Crystal  Method  Remark  Result
FePt(001) grown on ScF3(100)  r2SCAN+rVV10  this method failed a lab check: work of separation  interfacial work of separation 0.926 J m-2
rhombohedral MoS2(0001) grown on CsO(010)  r2SCAN+rVV10  -  interfacial work of separation 0.450 J m-2; shortest nearest-neighbour distance across the interface 3.28 Å; interface dipole 2.45 eV